Q: What does GGA-PBEsol give for RhPt (No. 166)?
A: The E_form is 0.0 eV atom⁻¹.